Simulation summary

According to DFT (r2SCAN), Mn<sub>5</sub>Co<sub>4</sub>Al<sub>9</sub> in #12 has a site magnetic moment (max.) of 3.04 μ_B, a magnetization of 0.66 T, a magnitude of the spin polarization at the Fermi level of 13 % and a ferromagnetic stabilization energy relative to the lowest competing magnetic order of 7.4 meV per magnetic atom. According to DFT (r2SCAN), V<sub>4</sub>Pd<sub>5</sub> in #71 has a site magnetic moment (max.) of 1.93 μ_B, a magnetization of 0.00 T, a magnitude of the spin polarization at the Fermi level of 0.00 % and a ferromagnetic stabilization energy relative to the lowest competing magnetic order of -117 meV per magnetic atom. At the DFT (r2SCAN) level, Al7CrW12O48 in P1 (remark: the magnetic order is undecided) shows a site magnetic moment (max.) of 2.34 μ_B, a magnetization of 0.03 T and a ferromagnetic stabilization energy relative to the lowest competing magnetic order of 0.0 meV per magnetic atom. At the DFT (r2SCAN) level, Cr<sub>3</sub>Ir<sub>7</sub> in #11 shows a site magnetic moment (max.) of 2.34 μ_B, a magnetization of 0.00 T, a magnitude of the spin polarization at the Fermi level of 0.00 % and a ferromagnetic stabilization energy relative to the lowest competing magnetic order of -102 meV per magnetic atom. At the r2SCAN+rVV10 level, Pr<sub>3</sub>UN<sub>4</sub> in #13 (remark: 4f moments left out) shows a site magnetic moment (max.) of 0.90 μ_B, a magnetization of 0.00 T, a magnitude of the spin polarization at the Fermi level of 0.00 % and a ferromagnetic stabilization energy relative to the lowest competing magnetic order of -27 meV per magnetic atom. According to r2SCAN+U, columbite-type NiV2O6 in Pbcn (remark: the magnetic order is undecided) has a site magnetic moment (max.) of 1.67 μ_B, a magnetization of 0.26 T and a ferromagnetic stabilization energy relative to the lowest competing magnetic order of 0.0 meV per magnetic atom. According to DFT (r2SCAN), Sc<sub>7</sub>Cu<sub>2</sub>Te<sub>2</sub> in #44 (remark: the magnetic order is undecided) has a site magnetic moment (max.) of 0.19 μ_B, a magnetization of 0.09 T, a magnitude of the spin polarization at the Fermi level of 19 % and a ferromagnetic stabilization energy relative to the lowest competing magnetic order of 2 meV per magnetic atom. According to r2SCAN+rVV10, V<sub>2</sub>P<sub>4</sub>S<sub>13</sub> in #2 has a site magnetic moment (max.) of 1.71 μ_B, a magnetization of 0.00 T and a ferromagnetic stabilization energy relative to the lowest competing magnetic order of -1 meV per magnetic atom. According to DFT (r2SCAN), Mg<sub>8</sub>ScIr<sub>7</sub>F<sub>48</sub> in #148 (remark: the magnetic order is undecided) has a site magnetic moment (max.) of 0.58 μ_B, a magnetization of 0.12 T, a magnitude of the spin polarization at the Fermi level of 100 % and a ferromagnetic stabilization energy relative to the lowest competing magnetic order of 0.0 meV per magnetic atom. At the DFT (r2SCAN) level, La<sub>4</sub>AuGe<sub>3</sub> in #25 (remark: the magnetic order is undecided) shows a site magnetic moment (max.) of 0.14 μ_B, a magnetization of 0.03 T and a magnitude of the spin polarization at the Fermi level of 3 %. At the r2SCAN+U level, MgCo<sub>2</sub>Mn<sub>2</sub>O<sub>8</sub> in #44 shows a site magnetic moment (max.) of 2.65 μ_B, a magnetization of 0.00 T and a ferromagnetic stabilization energy relative to the lowest competing magnetic order of -1 meV per magnetic atom. At the r2SCAN+U level, Ba<sub>24</sub>Mn<sub>7</sub>SiO<sub>40</sub> in #119 shows a site magnetic moment (max.) of 2.36 μ_B, a magnetization of 0.03 T and a ferromagnetic stabilization energy relative to the lowest competing magnetic order of -3 meV per magnetic atom. At the DFT (r2SCAN) level, Na6Sr18ScRu5O36 in P-3 (remark: the magnetic order is undecided) shows a site magnetic moment (max.) of 1.48 μ_B, a magnetization of 0.16 T and a magnitude of the spin polarization at the Fermi level of 100 %. According to DFT (r2SCAN), Na<sub>6</sub>Sr<sub>18</sub>FeRu<sub>5</sub>O<sub>36</sub> in #147 (remark: the magnetic order is undecided) has a site magnetic moment (max.) of 2.46 μ_B, a magnetization of 0.00 T and a ferromagnetic stabilization energy relative to the lowest competing magnetic order of -18 meV per magnetic atom. According to DFT (r2SCAN), LaMnO(AsO<sub>4</sub>) in #2 has a site magnetic moment (max.) of 3.88 μ_B, a magnetization of 0.00 T and a ferromagnetic stabilization energy relative to the lowest competing magnetic order of -19 meV per magnetic atom. According to DFT (r2SCAN), Cs<sub>2</sub>Mn<sub>2</sub>C<sub>12</sub>O<sub>12</sub>·2H<sub>2</sub>O in #14 has a site magnetic moment (max.) of 4.22 μ_B, a magnetization of 0.00 T and a ferromagnetic stabilization energy relative to the lowest competing magnetic order of -4 meV per magnetic atom. At the DFT (r2SCAN) level, Gd<sub>3</sub>LuMo<sub>6</sub>O<sub>24</sub> in #1 (remark: the magnetic order is undecided) shows a site magnetic moment (max.) of 6.89 μ_B, a magnetization of 0.53 T and a ferromagnetic stabilization energy relative to the lowest competing magnetic order of 0.0 meV per magnetic atom. According to DFT (r2SCAN), YCu<sub>6</sub>O<sub>8</sub> in #225 has a site magnetic moment (max.) of 0.54 μ_B, a magnetization of 0.06 T, a magnitude of the spin polarization at the Fermi level of 1 % and a ferromagnetic stabilization energy relative to the lowest competing magnetic order of -48 meV per magnetic atom. According to DFT (r2SCAN), Rh<sub>3</sub>B in #63 has a site magnetic moment (max.) of 0.43 μ_B, a magnetization of 0.31 T, a magnitude of the spin polarization at the Fermi level of 4 % and a ferromagnetic stabilization energy relative to the lowest competing magnetic order of 6 meV per magnetic atom. According to DFT (r2SCAN), Cr6Ni16Si7 in Fm-3m has a site magnetic moment (max.) of 3.31 μ_B, a magnetization of 0.29 T, a magnitude of the spin polarization at the Fermi level of 13 % and a ferromagnetic stabilization energy relative to the lowest competing magnetic order of -212 meV per magnetic atom. According to DFT (r2SCAN), GdY<sub>3</sub>Te<sub>4</sub>I<sub>4</sub> in #35 (remark: the magnetic order is undecided) has a site magnetic moment (max.) of 7.02 μ_B, a magnetization of 0.17 T and a ferromagnetic stabilization energy relative to the lowest competing magnetic order of 0.0 meV per magnetic atom. According to DFT (r2SCAN), Ti<sub>4</sub>N<sub>3</sub> in #221 has a site magnetic moment (max.) of 0.24 μ_B, a magnetization of 0.19 T, a magnitude of the spin polarization at the Fermi level of 19 % and a ferromagnetic stabilization energy relative to the lowest competing magnetic order of 6 meV per magnetic atom. At the r2SCAN+rVV10 level, calcite-type TiBO<sub>3</sub> in #167 shows a site magnetic moment (max.) of 0.74 μ_B, a magnetization of 0.25 T and a ferromagnetic stabilization energy relative to the lowest competing magnetic order of 3 meV per magnetic atom. According to DFT (r2SCAN), Sr<sub>24</sub>Ca<sub>7</sub>PdO<sub>32</sub> in #160 has a site magnetic moment (max.) of 1.12 μ_B, a magnetization of 0.00 T and a ferromagnetic stabilization energy relative to the lowest competing magnetic order of -3 meV per magnetic atom.